Calculated properties

Crystal	Space group	System	Method	Average distance between the defect H atom and 2 neighboring Al atoms [Å]
wurtzite AlN	P63mc	vacancy of N next to interstitial H, charge -2, Cs symmetry	RPBE at r2SCAN's lattice	1.634